Calculated properties

| Crystal | Space group | System | Functional | Remark | Volume change per S atom relative to the pure host [Å3] |
|---|---|---|---|---|---|
| Si | #227 | ordered alloy formed by replacing 1 out of every 16 Si atoms with S, neutral Si15S cell of symmetry R3m | r2SCAN | a metastable form, as the cell has a lower one with no load; good to about 1 Å³ | -0.8 |